Simulation summary

Within LC-ωPBE-D3(BJ)/SMD//B3LYP-D4 with no outer waters, the complexation reaction [CeF4(H2O)4] + F⁻ → [CeF5(H2O)2]⁻ + 2 H2O in water (remark: the same calculation in ωB97M-V/SMD missed its lab check; the method's mean absolute error on like measurements is 8.8 log units) is found to have a log10 of the binding constant at 25 °C of 18.2.
The reaction SiH3Cl(g) → SiH3* + Cl* (dissociative adsorption) at the two atoms of one dimer (bare Ge and bare Ge) on H-terminated Ge(001)-(2×1) except at the reaction site (2.56 nm² slab cell) was studied in transition-state theory on HSE06-D3(BJ)//r2SCAN+rVV10 (remark: r2SCAN+rVV10 missed its lab check on barriers), where its log10 of the rate of crossing the barrier in s⁻¹ (from the gas at 1 Torr, per free site, 300 °C) equals 2.2, its log10 of the rate of crossing the barrier in s⁻¹ (from the gas at 1 Torr, per free site, 400 °C) equals 2.2, its log10 of the rate of crossing the barrier in s⁻¹ (from the gas at 1 Torr, per free site, 500 °C) equals 2.2, its log10 of the rate constant of crossing the barrier in s⁻¹ (from the adsorbed state, 300 °C) equals 8.6, its log10 of the rate constant of crossing the barrier in s⁻¹ (from the adsorbed state, 400 °C) equals 9.0 and its log10 of the rate constant of crossing the barrier in s⁻¹ (from the adsorbed state, 500 °C) equals 9.4.
single Re adatom on a free-standing pristine InSe monolayer was studied in rev-vdW-DF2 on r2SCAN+rVV10 geometries (remark: the same calculation in r2SCAN+rVV10 missed its lab check; a second code binds it more weakly), where its binding energy (at its deepest site, against the free atom, positive if bound) equals 3.79 eV.
A Zn atom (with a share of the trapped electrons; neighbours O at 1.99, 2.00 and 2.00 Å; nearest metal In at 2.59 Å; 4.65 Å from the defect) at interstitial H (charge -1; as a hydroxyl; nearest metals Zn at 2.4 Å, Zn at 2.7 Å, In at 2.7 Å, In at 2.7 Å and In at 2.8 Å) in amorphous indium gallium zinc oxide with an atomic ratio of In:Ga:Zn = 1:3:6 was studied in r2SCAN (remark: such values missed their lab check; a learned potential made the glass; metals trap two of the electrons, and in HSE06 such forms are almost never as stable as charge +1; includes a lasting rearrangement of the glass), where its quadrupole coupling C_Q of ⁶⁷Zn equals 19.5 MHz and its field-gradient asymmetry η equals 0.47.
Within PBEsol at r2SCAN's lattice, the hydrogen-vacancy pair (H_i–V_O) in m-ZrO2 (charge +1, at a 3-fold site of O, C1 symmetry, local vibrational mode: the 2nd highest of 2) (remark: the H fills the vacancy) is found to have a harmonic wavenumber of 1055 cm-1.
CH2 adsorbed on Ti5Si3(0001) exposing both Si and Ti atoms was studied in rev-vdW-DF2 (remark: the program warned about an electronic state), where its shortest bond from adsorbate C to surface Ti equals 2.10 Å, its shortest bond from adsorbate H to surface Ti equals 2.13 Å and its C-H bond length within the adsorbate equals 1.12 Å.
the aqueous conversion of [Fe(NH3)6]³⁺ (octahedral, doublet) to [Fe(NH3)6]³⁺ (octahedral, sextet) was studied in PBE0-D3(BJ)/SMD//B3LYP-D4 with no outer waters (remark: not checked against measurements), where its standard Gibbs energy change at 25 °C equals -23.1 kJ/mol.
Within RPBE//rev-vdW-DF2, MoO2I surface species on an MoSi2(112) slab (tetragonal, Si-terminated) (remark: the same calculation in rev-vdW-DF2 missed its lab check; the surface itself rearranges) is found to have an adsorption energy (negative if bound) of -3.71 eV and a formation energy (against Mo(s), HI(g), H2O(g) and H2(g)) of -2.45 eV.
the reaction C6H6* → cyclo[CCHCHCHCHCH]* + H* on Si-terminated tetragonal WSi2(112) was studied in harmonic transition-state theory on rev-vdW-DF2 (remark: this method missed its lab check on barriers), where its log10 of the forward rate constant in s⁻¹ (200 °C) equals 1.3, its log10 of the forward rate constant in s⁻¹ (300 °C) equals 3.6, its log10 of the forward rate constant in s⁻¹ (400 °C) equals 5.3, its log10 of the backward rate constant in s⁻¹ (300 °C, per site at unit coverages) equals -1.0 and its log10 of the reaction probability per collision from the gas (300 °C) equals -5.2.
Within r2SCAN+rVV10//rev-vdW-DF2, Sc(cyclo[C(CH2)CHCHCHCH])(MeCp) adsorbed on Al/Sc-terminated Al3Sc(111) (remark: the same calculation in rev-vdW-DF2 missed its lab check) is found to have a formation energy (against Sc(s), CH4(g) and H2(g)) of 10.85 eV.
Within rev-vdW-DF2, cluster of 3 Pt atoms on freestanding single-layer MoS2 with one S vacancy per 16 top-layer S sites (most stable cluster geometry obtained, surface reaction not included) (remark: the same calculation in r2SCAN+rVV10 missed its lab check) is found to have an energy per atom relative to the bulk metal of 1.38 eV.
MeSH adsorbed on bare θ-TaN(0001), ending in Ta (coverage 1.12 per nm², reacted: split into CH3S (on Ta) and H (on Ta), 1 S-H bond opened) was studied in r2SCAN+rVV10 (remark: this method missed its lab check; the surface is metastable, as it has a lower form; other products may be lower), where its reactive adsorption energy from the gas (negative if exothermic) equals -4.74 eV.
Within rev-vdW-DF2 on r2SCAN+rVV10 geometries, the reaction Ga-O + H2O → Ga-OH + H-O of one molecule with one Ga-O bond in glassy Ga2O3 (for one 1.79 Å Ga–O bond selected for low product energy, attacked Ga coordinated by 4 O, leaving O by 2 Ga, Ga–O–Ga angle 103°) (remark: not checked against measurements; a learned potential made the glass; other bonds change too; the search is unsure in glasses with a metal) is found to have an energy of the molecule beside the bond before it reacts (relative to the free gas and the empty glass) of -0.81 eV.
gaseous AlFI2 (name: fluorodiiodoaluminium) was studied in CCSD(T)//ωB97X-D3(BJ) (remark: not checked against measurements), where its vertical electron affinity equals 0.26 eV, its adiabatic electron affinity equals 1.52 eV and its anion vertical detachment energy equals 2.54 eV.
Within harmonic transition-state theory on r2SCAN+rVV10//rev-vdW-DF2, the surface reaction C2H5_ads → CH3_ads + CH2_ads on NbSi2(10-12), Si termination (remark: the same calculation in rev-vdW-DF2 missed its lab check on barriers; the surface itself rearranges) is found to have a log10 of the forward rate constant in s⁻¹ (200 °C) of -6.2, a log10 of the forward rate constant in s⁻¹ (300 °C) of -2.8, a log10 of the forward rate constant in s⁻¹ (400 °C) of -0.4 and a log10 of the backward rate constant in s⁻¹ (300 °C, per site at unit coverages) of -5.7.
the third transition state in the aqueous cleavage of the Si-N bond of Si(OSiH3)(NH2)2-NHSiH3 (a cluster model of silicon oxynitride) by H3PO4 (3 further explicit waters, etchant at 1 mol/L, associative path; at this point: Si-O forms) was studied in B3LYP-D4/C-PCM, where its Si-N distance (bond to the leaving group) equals 1.735 Å, its magnitude of the imaginary frequency equals 132 cm-1, its Si-O distance (forming bond) equals 2.272 Å and its angle between the forming bond and the bond to the leaving group equals 167 degrees.
Substitutional Si on the Mo sublattice paired with a single Mo vacancy in Mo5Si3 (space group I4/mcm) was studied in RPBE (remark: not checked against measurements), where its binding energy (positive if they attract) (Mo vacancy and Si on Mo's site) equals -0.22 eV.
The nitrogen-aluminum pair (N_O–Al_Zn) in ZnO (charge 0, Cs symmetry, local vibrational mode: the 5th highest of 9) was studied in r2SCAN (remark: its lab check passed, but had no case like this; may lie within the host's longitudinal optical band), where its isotope shift of the harmonic wavenumber (¹⁵N in place of ¹⁴N at the defect's N) equals -15.4 cm-1.
gaseous Re(O)H (name: hydridooxorhenium) was studied in ωB97M-V without VV10//ωB97X-D3(BJ) (remark: a ground state's spin is unsure), where its dipole moment equals 2.29 D.
Within LAK ΔSCF on r2SCAN geometries, an O atom (neighbours In at 2.10 Å (which has 5 O), In at 2.11 Å (6 O), In at 2.13 Å (5 O); 2.68 Å from the defect) at interstitial H (charge -1; as H on metal; nearest metals In at 1.8 Å, In at 2.0 Å, In at 2.5 Å, In at 3.3 Å and In at 3.7 Å) in amorphous In2O3 (remark: not checked against measurements; a learned potential made the glass; usually not the lowest form at this charge; without the cell's charged background, about 0.2 eV higher per unit of positive charge) is found to have a core-level O 1s binding-energy shift (relative to its element's mean in the defect-free film) of -0.52 eV.
Within scalar-relativistic r2SCAN, a single gas-phase pair of neutral Li and F atoms (lowest-lying state found, taken as positive with the positive pole at F) is found to have a dipole moment (1.2 Å apart) of -4.67 D.
the reaction Al(CH3)* → Al* + CH3* on Al/Ni-terminated NiAl(110) precovered with 12.8 Al per nm² (simulation cell of 0.94 nm² in the surface plane) was studied in optB88-vdW//rev-vdW-DF2 (remark: this method puts whole depositions too far uphill; the surface itself rearranges), where its reaction energy (each species adsorbed separately) equals 0.32 eV.
one oxygen atom incorporated on the silicon sublattice in the outermost plane of the silicon-terminated (111) face of CoSi2 (O moves off-site on relaxation) was studied in rev-vdW-DF2 (remark: this method missed its lab check on pure metals; the thin clean slab is slightly more stable with its upper planes slid), where its substitution energy (O taken from gaseous H2O minus H2, Si returned to solid Si) equals 1.42 eV.
Within transition-state theory on r2SCAN+rVV10, bis(ethylcyclopentadienyl)ruthenium adsorbed on a full inhibitor layer of ethanol (bound by EtOH → C2H5O* + ½ H2; 5.7 per nm²), less one molecule per cell, on clean Ru(0001) (1.57 nm² surface unit cell, gas-phase pressure of 10 Pa) (remark: not checked against measurements; with estimated vibrations) is found to have a log10 of the equilibrium fractional coverage by the intact molecule, ignoring reactions (250 °C) of -8.4.
the gas-phase dissociative electron attachment e⁻ + Te(OMe) → Te + OCH3⁻ was studied in r2SCAN-D4//ωB97X-D3(BJ) (remark: not checked against measurements), where its thermochemical threshold energy at 0 K equals 0.63 eV.
the aqueous cleavage of the Si-O bond of Si(OH)F2-OSiH3 (a cluster model of SiO2) by water (helped by ethylenediamine) (3 further explicit waters, etchant at 1 mol/L, associative path) was studied in PBE0-D3(BJ)/SMD//B3LYP-D4 (remark: this method missed its lab check), where its Gibbs energy barrier at 25 °C (largest rise from the reactants or any minimum reached first, even off the path) equals 41.5 kJ/mol and its log10 of the Eyring rate per bond in s⁻¹ (25 °C, 1 mol/L of etchant) equals 5.5.
A mercury-for-silicon substitution (Hg_Si) in α-quartz SiO2 (spin-polarized, total moment 1 μB at charge state -1 and 0 μB at charge state -2, not the lowest-energy structure but a metastable one at charge state -2) was studied in DD-r2SCAN (remark: such values missed their lab check), where its relaxation energy (charge -1, from the geometry of charge -2) equals 1.21 eV, its Huang Rhys factor (charge -1, from the geometry of charge -2) equals 45, its effective phonon energy (charge -1, along the -1/-2 configuration coordinate) equals 21 meV, its relaxation energy (charge -2, from the geometry of charge -1) equals 1.47 eV, its Huang Rhys factor (charge -2, from the geometry of charge -1) equals 53 and its effective phonon energy (charge -2, along the -1/-2 configuration coordinate) equals 23 meV.
Within CCSD(T)//ωB97X-D3(BJ), the gas-phase ion-pair formation e⁻ + AlH(OtBu) → Al(OtBu)⁺ + H⁻ + e⁻ (remark: not checked against measurements) is found to have a thermochemical threshold energy at 0 K of 9.21 eV.
Within r2SCAN with spin–orbit coupling + Boltzmann transport, YNi2Si2 (space group I4/mmm) (remark: the same calculation in r2SCAN missed its lab check) is found to have a phonon-limited resistivity at 373 K (along a) of 26.8 μΩ cm, a phonon-limited resistivity at 373 K (along c) of 15.1 μΩ cm and a phonon-limited resistivity at 373 K (averaged over directions) of 21.3 μΩ cm.
Within r2SCAN+rVV10, Zn and Zr co-doped wurtzite AlN (25% and 25% of cation sites, respectively) (no applied stress, one SQS realization with cell contents Al24Zn12Zr12N48) is found to have a mean Born effective charge of N (perpendicular to c) of -2.81 e and a mean Born effective charge of N (along c) of -3.01 e.
the gas-phase reaction Ir(acac)(chd) → Ir(chd) + acac (acac: acetylacetonato, chd: 1,3-cyclohexadiene) was studied in ωB97M-V//PBE0-D3(BJ) (remark: not checked against measurements), where its bond dissociation enthalpy at 298 K equals 500.3 kJ/mol, its Gibbs energy of reaction at 298 K and 1 bar equals 434 kJ/mol, its Gibbs energy of reaction at 500 K and 1 bar equals 387 kJ/mol and its Gibbs energy of reaction at 700 K and 1 bar equals 340 kJ/mol.
Within r2SCAN ΔSCF on r2SCAN+rVV10 geometries, a Sn atom (bonded to 4 O) of gaseous tetramethoxotin (Sn(OMe)4) (isolated-molecule calculation) (remark: its calibration, in a metal, may not carry over) is found to have a core-level Sn 3d5/2 binding energy (from the vacuum level, calibrated to one measured line) of 492.84 eV.